Crystal & Symmetry & Functional & Result \\
\hline
Li2SeO4·H2O & P21 & DFT-r2SCAN & elastic constant (C44) 26.1 GPa; elastic constant (C55) 18.4 GPa; elastic constant (C66) 11.8 GPa; elastic constant (C15) -0.8 GPa; elastic constant (C25) 1.4 GPa; elastic constant (C35) 1.5 GPa \\
SrCa4Te5 & I4/mmm & r²SCAN+rVV10 & elastic constant (C11) 73.1 GPa; elastic constant (C12) 34.3 GPa; elastic constant (C13) 13.4 GPa; elastic constant (C33) 94.8 GPa; elastic constant (C44) 19.5 GPa; elastic constant (C66) 40.6 GPa \\
Fe3Al2Ge3 & P-1 & DFT-r2SCAN & elastic constant (C44) 87.2 GPa; elastic constant (C55) 90.3 GPa; elastic constant (C66) 87.0 GPa; elastic constant (C14) -4.5 GPa; elastic constant (C15) 5.9 GPa; elastic constant (C16) 2.9 GPa \\
MgFe4Al8 & I4/mmm & DFT-r2SCAN & elastic constant (C11) 248 GPa; elastic constant (C12) 33.6 GPa; elastic constant (C13) 37.6 GPa; elastic constant (C33) 255 GPa; elastic constant (C44) 58.7 GPa; elastic constant (C66) 50.2 GPa \\
BiSn2Te4 & Fdd2 & r²SCAN+rVV10 & elastic constant (C44) 12.6 GPa; elastic constant (C55) 13.8 GPa; elastic constant (C66) 25.2 GPa \\
Y2TeO6 & P212121 & DFT-r2SCAN & elastic constant (C44) 62.9 GPa; elastic constant (C55) 66.8 GPa; elastic constant (C66) 75.3 GPa \\
CoPt3Se8 & R-3m & r²SCAN+rVV10 & elastic constant (C11) 141 GPa; elastic constant (C12) 62.2 GPa; elastic constant (C13) 19.7 GPa; elastic constant (C33) 60.1 GPa; elastic constant (C44) 3.5 GPa; elastic constant (C14) -3.0 GPa \\
K2MoO2S2 & C2/c & r²SCAN+rVV10 & elastic constant (C11) 31.3 GPa; elastic constant (C12) 15.6 GPa; elastic constant (C13) 9.9 GPa; elastic constant (C22) 49.0 GPa; elastic constant (C23) 18.8 GPa; elastic constant (C33) 44.5 GPa \\
Sr2MnMoO6 & P21/c & r²SCAN+U & elastic constant (C46) 0.7 GPa \\
BaNi2Bi2 & C2/m & DFT-r2SCAN & elastic constant (C11) 72.0 GPa; elastic constant (C12) 27.6 GPa; elastic constant (C13) 38.9 GPa; elastic constant (C22) 104 GPa; elastic constant (C23) 60.8 GPa; elastic constant (C33) 88.6 GPa \\
ScMg2Pd2 & C2/m & DFT-r2SCAN & elastic constant (C46) -14.2 GPa \\
VNi5 & C2/m & DFT-r2SCAN & elastic constant (C44) 151 GPa; elastic constant (C55) 93.3 GPa; elastic constant (C66) 144 GPa; elastic constant (C15) 40.9 GPa; elastic constant (C25) 3.0 GPa; elastic constant (C35) -37.6 GPa \\
Sc4Co3Ru & P4/mmm & DFT-r2SCAN & elastic constant (C11) 216 GPa; elastic constant (C12) 50.0 GPa; elastic constant (C13) 51.9 GPa; elastic constant (C33) 215 GPa; elastic constant (C44) 53.2 GPa; elastic constant (C66) 64.7 GPa \\
X2-scandium oxyorthosilicate & - & DFT-r2SCAN & elastic constant (C11) 275 GPa; elastic constant (C12) 106 GPa; elastic constant (C13) 112 GPa; elastic constant (C22) 273 GPa; elastic constant (C23) 64.2 GPa; elastic constant (C33) 161 GPa \\
Pr3RuI3 & P21/m & r²SCAN+rVV10 & elastic constant (C46) 0.5 GPa \\
LaY4Sc & C2/m & DFT-r2SCAN & elastic constant (C11) 62.0 GPa; elastic constant (C12) 29.2 GPa; elastic constant (C13) 17.7 GPa; elastic constant (C22) 47.9 GPa; elastic constant (C23) 29.6 GPa; elastic constant (C33) 60.3 GPa \\